Computed values

Q: What does PBEsol give for CsLi2Bi (Pmmn)?
A: The θD from the mean sound velocity is 148.7 K.

Task: estimate the PBEsol result for VRu2Si (P4/mmm).
Answer: θD from the mean sound velocity 537.9 K